First-principles data

MgZr(BO3)2 (R-3) | G0W0 from r2SCAN (with r2SCAN's spin-orbit coupling added) | calculated direct QP gap (G₀W₀+SOC): 7.36 eV | calculated minimum direct gap minus fundamental gap from G0W0 with spin-orbit coupling: 0.11 eV
orthorhombic Y<sub>3</sub>Sn<sub>5</sub> (No. 43) | r²SCAN | elastic shear modulus: 28 GPa | Young's modulus of elasticity: 73 GPa
Mg2PdAl3 (R-3m) | r²SCAN | incompressibility: 90 GPa
orthorhombic BiScSe<sub>3</sub>(001) surface (No. 62), slab: large | the study of adsorption in HSE06 (starting from r2SCAN+rVV10's structures) | ΔE<sub>ads</sub>(CO) at the HSE06 level: -0.02 eV
InAsSe3 (Cmc21) | HSE06+D3 | calculated minimum vertical gap between the valence and conduction bands: 1.67 eV | bandgap calculated with spin–orbit coupling (SOC): 1.04 eV | theoretical density: 6.08 g/cm^3 | signed distance to the hull of all other phases (positive above): -12 meV/atom
orthorhombic ZrSnSe<sub>4</sub> (No. 44) | the study of doping limits (r2SCAN+rVV10, against HSE06's band edges) | p-type Fermi-level pinning energy above the valence-band maximum: -0.35 eV
La7LuNb24O72 (P1), no spin | r²SCAN | average volume per atom: 14 A^3/atom
monoclinic LaIn<sub>3</sub>S<sub>6</sub> (No. 11) | an optimally tuned hybrid (PBE-based) | tuned short-range Fock exchange fraction α: 24.2 % | Wannier spread Ω of the orbital used for tuning: 2.40 Å²
rhombohedral Ba<sub>4</sub>CeO<sub>6</sub> (No. 167) | HSE | calculated energy gap: 4.2 eV
monoclinic Ti<sub>8</sub>C<sub>3</sub>N<sub>2</sub> (No. 12), O<sub>i</sub> | r²SCAN | interstitial oxygen binding energy: 5.82 eV | volume occupied by a single inserted O atom: -1.7 Å3 | M<sub>tot</sub>(host cell + one O atom) − M<sub>tot</sub>(host cell): 0.00 Bohr magnetons
trigonal CsRe(PO<sub>4</sub>)<sub>2</sub> (No. 147), neutral V<sub>O</sub>, O-rich | r²SCAN | defect formation energy: 4.0 eV
triclinic TiTe<sub>7</sub>S<sub>8</sub>O<sub>32</sub> (No. 1) | HSE | bandgap calculated with spin–orbit coupling (SOC): 3.96 eV | theoretical density: 3.76 g/cm^3 | signed distance to the hull of all other phases (positive above): 111 meV/atom
tetragonal Hf<sub>2</sub>ZrGeO<sub>8</sub> (No. 121) | HSE (remark: without LO-TO splitting) | highest-frequency Γ mode without LO–TO splitting: 779 cm⁻¹
monoclinic Ag<sub>3</sub>AuCd (No. 8) | r²SCAN | average volume per atom: 18 A^3/atom
cubic Ni<sub>7</sub>Si (No. 225) | GGA-PBEsol | theoretical density: 8.78 g/cm^3 | signed distance to the hull of all other phases (positive above): 20 meV/atom | total density of states (TDOS) at E<sub>F</sub>: 1.34 per eV per atom
rhombohedral Sc<sub>3</sub>Zr<sub>5</sub>N<sub>8</sub> (No. 166), Cl<sub>i</sub> | r²SCAN (remark: with one N atom pushed out of its site, with the framework broken) | interstitial chlorine binding energy: -5.43 eV
orthorhombic Ag<sub>2</sub>PbGeS<sub>4</sub>(100) surface (No. 40) | r²SCAN | ionization potential (IP): 5.1 eV
orthorhombic Ti<sub>3</sub>WMo<sub>2</sub>B<sub>4</sub>(010) surface (No. 38) | r²SCAN | surface formation energy: 3.3 J/m2
monoclinic Zn<sub>3</sub>TeSe<sub>2</sub> (No. 9) | HSE | calculated energy gap: 2.2 eV
BaMg2N2 (P-3m1) | r²SCAN | incompressibility: 92 GPa
tetragonal Hf<sub>4</sub>PdAg (No. 123), species: Ag | r²SCAN | energy to give off solid Ag: 0.32 eV per Ag atom | first-step mass loss due to Ag release: 11.6 %
pyrochlore-type In<sub>2</sub>Si<sub>2</sub>O<sub>7</sub> | r²SCAN | self-trapping energy of the hole polaron: 0.55 eV | depth of the hole polaron level: 1.51 eV | depth of the small hole polaron state localised on oxygen: 1.51 eV
hexagonal HoGa<sub>3</sub> (No. 194) | r²SCAN | E<sub>form</sub>: -0.6 eV atom⁻¹
orthorhombic La<sub>4</sub>Pd<sub>3</sub>Zn (No. 25) | r²SCAN | average volume per atom: 26 A^3/atom
orthorhombic Sc<sub>23</sub>GaAl<sub>40</sub>O<sub>96</sub> (No. 21) | HSE | calculated energy gap: 5.8 eV
orthorhombic Hf<sub>2</sub>CuSi<sub>4</sub> (No. 63) | r²SCAN | theoretical density: 8.15 g/cm^3 | signed distance to the hull of all other phases (positive above): 3 meV/atom | crystal binding energy relative to isolated atoms: 5.56 eV atom⁻¹ | total density of states (TDOS) at E<sub>F</sub>: 0.25 per eV per atom
8-MnP<sub>4</sub> | r²SCAN | incompressibility: 143 GPa
MgPd5Sb (P4/mmm), (101) surface | r²SCAN | surface formation energy: 1.4 J/m2
orthorhombic TbNiGe<sub>2</sub> (No. 71) | r²SCAN | incompressibility: 114 GPa
orthorhombic BaSr<sub>2</sub>RhO<sub>5</sub>(013) surface (No. 71) | r²SCAN | surface formation energy: 1.1 J/m2
AgCd2AlSe4 (I-42m) | DD-r2SCANH with spin-orbit coupling | calculated energy gap: 2.2 eV
Zn4TeSe3 (R3m) | r²SCAN | magnetic moment per atom: 0.0 μ_B/atom